First-principles data

Formula  Symmetry  Functional  Electronic DOS in a window of about ±0.2 eV centered on the Fermi energy [states/eV per atom]  Largest local magnetic moment (spin contribution) [Bohr magnetons]  Maximum absolute site-resolved orbital moment m$_{orb}$ [Bohr magnetons]
Ta$_{3}$MoCo$_{2}$Cu$_{2}$  P4mm  PBEsol+SOC  0.917  0.693  0.067